Calculated properties

gaseous Pt(CO)3(CNMe)⁺, doublet, cation of: tricarbonyl(methyl isocyanide)platinum by ωB97X-D3(BJ) -> zero-point vibrational energy 1.943 eV
gaseous Hf(OMe)4(SMe2)⁺, doublet, cation of: (dimethyl sulfide)tetramethoxohafnium by ωB97X-D3(BJ) -> zero-point vibrational energy 6.665 eV
gaseous ScPhCl2⁻, doublet, rearranged, anion of: dichloro(phenyl)scandium by ωB97X-D3(BJ) -> zero-point vibrational energy 2.490 eV
gaseous SeCl(NHtBu)⁻, doublet, in loosely held pieces, anion of: (tert-butylamido)chloroselenium by ωB97X-D3(BJ) -> zero-point vibrational energy 3.798 eV
gaseous TeCl(NEt2)⁻, doublet, anion of: chloro(diethylamido)tellurium by ωB97X-D3(BJ) -> zero-point vibrational energy 3.783 eV
gaseous CrO2(OH)(OtBu)⁻, doublet, anion of: (tert-butoxo)(hydroxo)dioxochromium by ωB97X-D3(BJ) -> zero-point vibrational energy 3.979 eV
gaseous MoCl5(NiPr2)⁻, doublet, anion of: pentachloro(diisopropylamido)molybdenum by ωB97X-D3(BJ) -> zero-point vibrational energy 5.565 eV
gaseous MgCp(NEt2), name: (cyclopentadienyl)(diethylamido)magnesium by ωB97X-D3(BJ) -> zero-point vibrational energy 6.068 eV